Task: estimate the r2SCAN result for Mo2CrPtN [P4/mmm].
Answer: modulus of elasticity in shear 128 GPa, Young's modulus 328 GPa, Poisson's ratio σ 0.28, ρ_calc 11.4 g/cm3, inverse volume compressibility 241 GPa and A^U 0.51

Q: What does r2SCAN give for Hf2MoAu [P4/mmm]?
A: The modulus of elasticity in shear is 53.0 GPa, the Young's modulus is 143 GPa, the Poisson's ratio σ is 0.35, the ρ_calc is 14.4 g/cm3, the inverse volume compressibility is 159 GPa and the A^U is 0.06.

Experiment gives CuAs2O4 (P42/mbc) a density of 4.49 g/cm³ (trippkeite, single crystal).
Task: estimate the r2SCAN result for CuAs2O4 [P4_2/mbc].
Answer: modulus of elasticity in shear 16.9 GPa, Young's modulus 43.7 GPa, Poisson's ratio σ 0.29, ρ_calc 4.41 g/cm3, inverse volume compressibility 29.7 GPa and A^U 6.1

Task: estimate the r²SCAN+U result for Fe3TiV2(PO4)6 [P1].
Answer: modulus of elasticity in shear 50.0 GPa, Young's modulus 135 GPa, Poisson's ratio σ 0.35, ρ_calc 3.41 g/cm3, inverse volume compressibility 148 GPa and A^U 0.55

Task: estimate the r2SCAN result for SrCaTi2O6 [Pmc2_1].
Answer: modulus of elasticity in shear 91.6 GPa, Young's modulus 230 GPa, Poisson's ratio σ 0.26, ρ_calc 4.57 g/cm3, inverse volume compressibility 155 GPa and A^U 0.34

Q: What does r2SCAN give for Sc4GeAsTe2 [P2/m]?
A: The modulus of elasticity in shear is 50.0 GPa, the Young's modulus is 123 GPa, the Poisson's ratio σ is 0.23, the ρ_calc is 5.23 g/cm3, the inverse volume compressibility is 75.7 GPa and the A^U is 0.39.

Q: What does r²SCAN+rVV10 give for Ca2LaYSe4 [P2/m]?
A: The modulus of elasticity in shear is 39.6 GPa, the Young's modulus is 99.1 GPa, the Poisson's ratio σ is 0.25, the ρ_calc is 5.04 g/cm3, the inverse volume compressibility is 65.9 GPa and the A^U is 1.3.

Task: estimate the r²SCAN+rVV10 result for Ca3TeS2 [P-3m1].
Answer: modulus of elasticity in shear 37.4 GPa, Young's modulus 91.2 GPa, Poisson's ratio σ 0.22, ρ_calc 3.37 g/cm3, inverse volume compressibility 54.4 GPa and A^U 0.32

Task: estimate the r2SCAN result for La2Zn2O5 [Pnma].
Answer: modulus of elasticity in shear 43.2 GPa, Young's modulus 116 GPa, Poisson's ratio σ 0.34, ρ_calc 6.49 g/cm3, inverse volume compressibility 123 GPa and A^U 0.12

Task: estimate the r2SCAN result for Y5Ge2Sb [I4/mcm].
Answer: modulus of elasticity in shear 38.7 GPa, Young's modulus 96.9 GPa, Poisson's ratio σ 0.25, ρ_calc 5.63 g/cm3, inverse volume compressibility 65.2 GPa and A^U 0.26

Q: What does r2SCAN give for Sc4CNS2 [P2/m]?
A: The modulus of elasticity in shear is 103 GPa, the Young's modulus is 247 GPa, the Poisson's ratio σ is 0.21, the ρ_calc is 3.80 g/cm3, the inverse volume compressibility is 140 GPa and the A^U is 0.05.

Task: estimate the r2SCAN result for LaYMg6 [R-3m].
Answer: modulus of elasticity in shear 28.5 GPa, Young's modulus 69.2 GPa, Poisson's ratio σ 0.21, ρ_calc 3.05 g/cm3, inverse volume compressibility 40.2 GPa and A^U 1.1